Computed values

When Ca2Rh2As [P-1] is calculated with r2SCAN+D3(BJ), the density of states within about 0.4 eV of the Fermi level is 0.324 states/eV per atom. We ran rMS-RPBEl on the NaAgCdSe2(11-20) surface [P3m1] (film thickness 6.5 Å) (remark: doubtful: it includes the strain energy of another functional's geometry) and found that its surface energy is 0.2 J/m2. We ran HSE12s on LaAuO [P4/nmm] and found that its calculated smallest direct gap is 0.717 eV. When a freestanding sheet of WSnS2Se2 [Cm] (2-layer) is calculated with r2SCAN+rVV10, the density of states within about 0.2 eV of the Fermi level is 0.301 states/eV per atom. When the neutral strontium vacancy in SrMg6Ga2 [P4/mmm] (simulation box of 36 atoms) is calculated with r2SCAN+D4, the density of states within about 0.4 eV of the Fermi level is 0.405 states/eV per atom. When Cd2Hg2S2SeTe [Amm2] is calculated with r2SCAN meta-GGA, the formation energy is -0.4 eV/atom. When the IrNiSi(110) surface [F-43m] (film thickness 15.4 Å) is calculated with v2-sregTM, the density of states within about 0.2 eV of the Fermi level is 0.530 states/eV per atom. When the (001) surface of MgRh4Se8 [F-43m] (15.6 Å film) is calculated with DFT (PBEsol), the density of states within about 0.2 eV of the Fermi level is 0.582 states/eV per atom. We ran v2-sregTM on Zr4CN [I41md] and found that its density of states within about 0.4 eV of the Fermi level is 0.596 states/eV per atom. We ran HISS on the CoPd4Al5(110) surface [P4/mmm] (film thickness 6.3 Å) (remark: doubtful) and found that its work function is 4.9 eV. We ran r2SCAN+D4 on a neutral phosphorus-on-boron antisite (next to 3 N and 1 P) in B3N2P [C222] (24-atom supercell, elemental reference states) and found that its formation energy is 3.9 eV. We ran r2SCAN meta-GGA on germanium at the silicon position (6-fold site) in Sc3Si5 [P31m] (1 in every 15 substituted) and found that its density of states within about 0.4 eV of the Fermi level is 0.357 states/eV per atom. We ran PBEsol+D3 on K2TeI4 [I4/mmm] and found that its shear modulus (Hill average) is 5.81 GPa, its Young's modulus (Hill average) is 14.92 GPa, its elastic constant C11 is 33.50 GPa, its elastic constant C12 is 7.76 GPa, its elastic constant C13 is 2.59 GPa and its elastic constant C33 is 17.54 GPa. When aluminum at the zinc position in MgZnO2 [P3m1] (1 in every 9 substituted) is calculated with PET-OMAD-S (machine-learned potential), the substitution energy is -2.6 eV. We ran HSE06 hybrid DFT on the TbSeO3Cl(010) surface [Pnma] (film thickness 3.5 Å) and found that its ionization potential is 8.0 eV. When the (100) surface of PrCu2Sn2 [P4/nmm] (6.6 Å film) is calculated with DFT (PBEsol), the density of states within about 0.2 eV of the Fermi level is 1.812 states/eV per atom, the spin polarisation near the Fermi level is 73.91 % and the largest spin moment on one atom is 2.265 μB. We ran HSE06 hybrid DFT on molybdenum at the hafnium position in Ba2YHfO6 [Fm-3m] (1 in every 4 substituted) (remark: doubtful: the cells may be in different spin or electronic states, so their differences needn't come from the stated change) and found that its substitution energy is -1.5 eV. When the (100) surface of KNaCdSnS4 [I-4] (7.0 Å film) is calculated with SCAN+rVV10, the ionization potential is 6.2 eV. We ran vdW-DF-cx on lanthanum at the barium position (site 2 of 2) in Ba2NiP [R3m] (1 in every 14 substituted) (remark: doubtful: it includes the strain energy of another functional's geometry) and found that its substitution energy is -0.3 eV. When the neutral nitrogen vacancy (site 2 of 5) in Zr5V2C2N5 [P1] (28-atom supercell, elemental reference states) is calculated with r2SCAN meta-GGA (remark: doubtful: the cells may differ in a second way, such as a distortion that only some of them made, so their differences needn't come from the stated change), the formation energy is 2.9 eV. We ran MACE-MPA-0 (machine-learned potential) on NbNi8 [I4/mmm] and found that its volume is 12 Å³/atom. When the BaLaAgS3(010) surface [P21/m] (film thickness 8.5 Å) is calculated with HISS+SOC, the calculated band gap is 3.1 eV. We ran SCAN+rVV10 on arsenic at the antimony position in EuMg2Sb2 [P-3m1] (doped with 16.7% arsenic) and found that its density of states within about 0.4 eV of the Fermi level is 1.241 states/eV per atom, its spin polarisation near the Fermi level is 99.23 %, its net spin moment of the cell is 21 μB and its largest spin moment on one atom is 6.652 μB. We ran r2SCAN meta-GGA on Cl substituting for Te in Hf5Te4 [I4/m] (1 in 12) and found that its lattice constant a is 10.73 Å, its lattice constant c is 3.731 Å, its mean distance from the doped site to its 6 nearest neighbours is 2.806 Å and its change in volume per atom is -1.465 %.